First-principles data

KBO2 (potassium metaborate) (I-42d) | DFT-PBEsol | electron band mass 0.49 m_e
Mg2Zn3CdSe2Te4 (C2) | DFT (LDA) | electron band mass 0.09 m_e
AgAl2Se3I (Cm) | DFT-r2SCAN | electron band mass 0.21 m_e
CuZnScSe3 (Cm) | DFT (LDA) (remark: doubtful) | electron band mass 0.31 m_e
ZnThBr6 (C2/m) | HSE06+D3(BJ) | electron band mass 0.53 m_e
K2CdSiO4 (I-4) | DFT (LDA) | electron band mass 0.45 m_e
Rb2HgSe (Fm-3m) | DFT-PBEsol | electron band mass 0.34 m_e
Ba2AuP (R-3m) | DFT (LDA) | electron band mass 0.27 m_e
AgCuCdGeSeS3 (P1) | r2SCAN+rVV10 | electron band mass 0.11 m_e
MgCdZnO3 (P3m1) | r2SCAN-L | electron band mass 0.20 m_e
BaAg2SnS2Se2 (C2) | DFT-r2SCAN | electron band mass 0.29 m_e
Ti2Ru3P2 (R3m) | r2SCAN+SOC | electron band mass 0.74 m_e
CaAgInSe3 (Cm) | DFT (LDA) (remark: doubtful: the gap is so narrow that the bands may be inverted) | electron band mass 0.11 m_e
H5NCl2 (Imm2) | DFT (LDA) | electron band mass 0.42 m_e
K4Na4SOSe2 (I4mm) | DFT-r2SCAN | electron band mass 0.32 m_e
Mo2SSe2Te (R3m) | r2SCAN+D3(BJ)-ATM | electron band mass 0.63 m_e